NbMoN$_{2}$ (P-3m1, trigonal), +3% strain applied along the [0001] axis by r2SCAN -> density of electronic states g(E) within roughly 0.2 eV on either side of the Fermi level 0.408 states/eV per atom
rock-salt NbC by WC -> density of electronic states g(E) within roughly 0.2 eV on either side of the Fermi level 0.361 states/eV per atom, Fermi-surface average of v$_{F}$ 8.191 10⁵ m/s
RuSi$_{2}$ (Fm-3m, cubic), at the lattice parameters of NiSi$_{2}$ by AM05 -> density of electronic states g(E) within roughly 0.2 eV on either side of the Fermi level 0.610 states/eV per atom, Fermi-surface average of v$_{F}$ 6.343 10⁵ m/s
hcp Cd (P6$_{3}$/mmc, hexagonal) by PBE -> density of electronic states g(E) within roughly 0.2 eV on either side of the Fermi level 0.274 states/eV per atom, Fermi-surface average of v$_{F}$ 12.10 10⁵ m/s, direction-averaged ω$_{p}$ 8.100 eV, Drude plasma frequency for light polarized in the basal plane 7.795 eV, Drude plasma frequency for light polarized along c 8.678 eV, mean ρ$_{0}$ × λ over crystal directions 10.74 10⁻¹⁶ Ω m²
Nb$_{2}$Ti$_{2}$CN$_{3}$ (Cmmm, orthorhombic), ε = -2.25% along [001], all other strain components zero by PBEsol -> density of electronic states g(E) within roughly 0.2 eV on either side of the Fermi level 0.387 states/eV per atom, E(ε) − E(0) 9.052 meV/atom, tension-positive uniaxial stress -12.54 GPa
Ni2MgSn (Fm-3m) by r2SCAN -> density of electronic states g(E) within roughly 0.2 eV on either side of the Fermi level 0.474 states/eV per atom, Fermi-surface average of v$_{F}$ 6.779 10⁵ m/s
GaAlAsBi (R3m, rhombohedral), under biaxial strain of +1% in the (11-20) plane, other dimensions fixed by LDA -> density of electronic states g(E) within roughly 0.2 eV on either side of the Fermi level 0.069 states/eV per atom, E(ε) − E(0) 2.281 meV/atom, mean in-plane normal stress in the tension-positive convention 1.296 GPa
PdTa2S2Se4 (C2/m), +2% biaxial strain in the (010) plane by LDA -> density of electronic states g(E) within roughly 0.2 eV on either side of the Fermi level 0.195 states/eV per atom
CdSnSe$_{2}$ (P-6m2, hexagonal), under 6 GPa pressure by r2SCAN -> density of electronic states g(E) within roughly 0.2 eV on either side of the Fermi level 0.446 states/eV per atom
HgSiN$_{2}$ (P3m1, trigonal), under 10 GPa pressure by PBEsol (remark: doubtful) -> density of electronic states g(E) within roughly 0.2 eV on either side of the Fermi level 0.078 states/eV per atom
Ti$_{6}$GaBSb (P-6, hexagonal), under 4 GPa pressure by LDA -> density of electronic states g(E) within roughly 0.2 eV on either side of the Fermi level 0.652 states/eV per atom
FePdCo$_{2}$ (I4/mmm, tetragonal) by LDA -> density of electronic states g(E) within roughly 0.2 eV on either side of the Fermi level 1.011 states/eV per atom, Fermi-surface average of v$_{F}$ 3.122 10⁵ m/s, spin polarization near the Fermi level -64.39 %, largest local spin magnetic moment μ$_{spin}$ 2.613 μB
TaNb$_{3}$ (Fm-3m, cubic), biaxially strained by -1% in the (001) plane by PBEsol -> density of electronic states g(E) within roughly 0.2 eV on either side of the Fermi level 1.430 states/eV per atom, Fermi-surface average of v$_{F}$ 5.383 10⁵ m/s, E(ε) − E(0) 3.181 meV/atom, mean in-plane normal stress in the tension-positive convention -2.667 GPa
WC-type MoP, biaxially strained by -1% in the (0001) plane by PBEsol -> density of electronic states g(E) within roughly 0.2 eV on either side of the Fermi level 0.366 states/eV per atom, Fermi-surface average of v$_{F}$ 6.536 10⁵ m/s, E(ε) − E(0) 3.775 meV/atom, mean in-plane normal stress in the tension-positive convention -4.053 GPa
ZrPtSe4 (P-3m1), -0.8% biaxial strain in the (0001) plane by vdW-DF-cx -> density of electronic states g(E) within roughly 0.2 eV on either side of the Fermi level 0.151 states/eV per atom
Ba2ZrNbO6 (P4/mmm) by PBE -> density of electronic states g(E) within roughly 0.2 eV on either side of the Fermi level 0.263 states/eV per atom